Computed values

| Crystal | Space group | System | Method | Average surface formation energy [J m-2] | Mean direction-averaged surface stress (tensile positive) [N/m] |
|---|---|---|---|---|---|
| Y₂CuGa₂ | C2/m, no. 12 | (001) face, Y termination above Cu and, on the other side, YGa termination above YGa | r2SCAN | 1.21 | 1.0 |
| Ti₂Mn₂CoIrSi₂ | P-4m2, no. 115 | (001) face, MnIr termination above TiSi and, on the other side, TiSi termination above MnCo | r2SCAN | 3.17 | 4.5 |
| cubic Laves phase ZrNi₂ | - | (110) face, Ni termination above ZrNi and, on the other side, ZrNi termination above Ni | r2SCAN | 2.23 | 1.0 |
| CdZnTe₂ | Cm, no. 8 | (31-3) face, CdZnTe₂ termination above CdZnTe₂ | r2SCAN+rVV10 | 0.35 | 0.2 |